First-principles data

* Y3CuSi3 (C2/m, #12): r²SCAN nearest-neighbour bond length d(Cu–Si) 2.45 Å, closest Si–Si contact distance 2.48 Å, nearest-neighbour bond length d(Y–Si) 2.92 Å